Calculated properties

Q: What does r2SCAN shifted to the HSE06 gap + spin-orbit coupling give for At1 Br2 Na1 (space group R-3m)?
A: The theoretical onset above band gap is 0.78 eV, the onset of direct absorption at 10 per μm is 3.93 eV, the direct absorption at 589 nm is 0.98 per μm and the efficiency of an ideal solar cell 0.5 μm thick by direct absorption is 15.9 %.

Q: What does r2SCAN+rVV10 give for Ac1 At1 H2 (space group P-3m1)?
A: The electrons per atom (filled shells, At 6p) is 5.1 and the band centre from the valence band top (filled shells, At 6p) is -1.25 eV.

Q: What does DFT (r2SCAN) give for β-copper(II) orthovanadate?
A: The elastic constant (C46) is -16.0 GPa.

Task: estimate the DFT (r2SCAN) result for Pd8 V1 Zn2 (space group C2/m).
Answer: largest spin moment within a sphere 1.70 μB

Q: What does DFT (r2SCAN) give for Fe2 N1 Ni1 Zn1 (space group Cmmm)?
A: The formation energy is -0.12 eV per atom.

Task: estimate the DFT (r2SCAN) result for SmNiSi2 (space group Cmcm) (remark: 4f levels left out).
Answer: theoretical band gap 0.00 eV

When As2 Cu1 O8 Zn2 (P-1) is measured, the refractive index is 1.874 (stranskiite, at 589 nm, greatest principal value).
Q: What does r2SCAN shifted to the HSE06 gap give for As2 Cu1 O8 Zn2 (space group P-1)?
A: The refractive index at long wavelengths is 1.80, the electronic permittivity is 3.24, the refractive index at 589 nm is 1.83, the birefringence at long wavelengths is 0.100, the birefringence at 589 nm is 0.113 and the Abbe number is 40.

Task: estimate the r2SCAN shifted to the HSE06 gap result for Ag2 F8 In1 Na1 (space group I422).
Answer: refractive index at 589 nm (across c) 1.69 and refractive index at 589 nm (along c) 1.88

Task: estimate the r2SCAN+U+rVV10 result for V3BrCl7 (space group Cm).
Answer: net magnetic moment 0.64 μB per atom

Task: estimate the DFT (r2SCAN) result for Cu1 Mg1 Pd1 Rh1 (space group F-43m).
Answer: bulk modulus 150 GPa

Task: estimate the DFT (r2SCAN) result for Ti4N3 (space group R-3m).
Answer: absorption of a small sphere in water (400 to 700 nm) 22 μm²/μm³ and absorption of a small sphere in water (700 to 1350 nm) 4.4 μm²/μm³

Task: estimate the DFT (r2SCAN) result for Pt1 Si1 Y2 (space group Amm2).
Answer: reflectance (450 nm) 47 %, reflectance (550 nm) 50 %, reflectance (633 nm) 54 % and reflectance (650 nm) 53 %

Q: What does DFT (r2SCAN) give for silver fluorosulfonate (AgSO3F) (space group P2_1)?
A: The nearest neighbours (S–O) is 1.44 Å, the nearest neighbours (S–F) is 1.58 Å and the nearest neighbours (Ag–O) is 2.40 Å.

Task: estimate the r2SCAN+rVV10 result for Cl1 Ga1 Hg2 (space group P2_1/m).
Answer: volume 25.1 Å³ per atom

Q: What does hybrid DFT (HSE06) give for Eu2SF2 (space group P-3m1)?
A: The theoretical least direct gap is 2.30 eV.

Task: estimate the DFT (r2SCAN) result for Au2 Cu9 Zn1 (space group P4/mmm).
Answer: mean Bader charge (Cu) 0.10 e, mean Bader charge (Au) -0.59 e and mean Bader charge (Zn) 0.24 e

Task: estimate the r2SCAN+rVV10 result for Br6 Te1 Tl2 (space group P4/mnc).
Answer: electrons per atom (filled shells, Br 4p) 5.3 and band centre from the valence band top (filled shells, Br 4p) -1.80 eV

Task: estimate the DFT (r2SCAN) result for In2 Ni4 Sc1 Zr1 (space group P-6m2).
Answer: plasma frequency 4.16 eV, rms Fermi velocity 3.69 ×10⁵ m/s, resistivity times mean free path 11.2 ×10⁻¹⁶ Ω m², lowest plasma frequency 3.76 eV, highest plasma frequency 4.34 eV and resistivity times mean free path along best axis 10.1 ×10⁻¹⁶ Ω m²

Q: What does r2SCAN+U give for Ba4 Mn3 O12 Y1 (space group R-3m)?
A: The field gradient Vzz (Y) is 0.83 ×10²¹ V/m² and the field gradient's asymmetry (Y) is 0.92.

Q: What does DFT (r2SCAN) give for Ta1 W3 (space group Fm-3m)?
A: The colour CIELAB (L*) is 78, the colour CIELAB (a*) is 3, the colour CIELAB (b*) is 1 and the colour CIELAB (C*) is 4.

Q: What does DFT (r2SCAN) give for Nb1 Pt6 Sn1 (space group P4/mmm)?
A: The reflectance (450 nm) is 60 %, the reflectance (550 nm) is 58 %, the reflectance (633 nm) is 57 % and the reflectance (650 nm) is 58 %.

Task: estimate the DFT (r2SCAN) result for GdNi2P2 (space group I4/mmm).
Answer: plasma frequency 3.97 eV, rms Fermi velocity 5.16 ×10⁵ m/s, resistivity times mean free path 16.6 ×10⁻¹⁶ Ω m², lowest plasma frequency 3.85 eV, highest plasma frequency 4.21 eV and resistivity times mean free path along best axis 14.6 ×10⁻¹⁶ Ω m²

Q: What does DFT (r2SCAN) give for Nb1 Ni1 Pt5 (space group P4/mmm)?
A: The volume is 15.6 Å³ per atom.

Task: estimate the DFT (r2SCAN) result for Ac2 H4 Se1 (space group R-3m).
Answer: field gradient Vzz (Ac) 12.8 ×10²¹ V/m², field gradient's asymmetry (Ac) 0.00, field gradient Vzz (Se) 0.59 ×10²¹ V/m² and field gradient's asymmetry (Se) 0.00